Simulation summary

| Crystal | Space group | System | Theory | Remark | Surface energy per unit area [J/m²] |
|---|---|---|---|---|---|
| TaPd2Cu | P4/mmm | (110) surface, 4.0 Å film | rev-vdW-DF2 | doubtful: it includes the strain energy of another functional's geometry | 2.16 |
| AgKC2 | P4/mmm | (110) face, thickness t = 6.0 Å | HSE06 | - | 0.14 |
| SrTeO4 | P2/c | (010) face, thickness t = 18.1 Å | PBEsol+D3 | doubtful: it includes the strain energy of another functional's geometry | 0.69 |
| Au6PdMg | Fmmm | (110) face, thickness t = 4.7 Å | r²SCAN | - | 0.92 |
| AuZr2B2 | Cmmm | (110) face, thickness t = 9.1 Å | PET-MAD-S 1.6 (machine-learned potential) | - | 2.50 |
| Zn2CoMn | I4/mmm | (100) face, thickness t = 5.5 Å | SevenNet-l3i5 (machine-learned potential) | - | 1.55 |
| Sr3SSe2 | Immm | (010) face, thickness t = 9.2 Å | MACE-MPA-0+D3(BJ) (machine-learned potential) | - | 0.56 |
| Nb2IrSi2 | P4/mbm | (100) surface, 6.1 Å film | optB88-vdW | doubtful: it includes the strain energy of another functional's geometry | 2.31 |
| Bi2Ni3Te2 | C2/m | (110) face, thickness t = 11.3 Å | vdW-DF3-opt1 | doubtful: it includes the strain energy of another functional's geometry | 0.75 |
| tetragonal double perovskite WZnSr2O6 | - | (100) face, thickness t = 8.3 Å | HSE12s | doubtful: it includes the strain energy of another functional's geometry | 1.18 |
| IrMg2Ca | Cmcm | (001) face, thickness t = 12.0 Å | r²SCAN | - | 0.89 |
| LuAlSi | Cmcm | (110) surface, 14.7 Å film | GGA-PBEsol | - | 1.66 |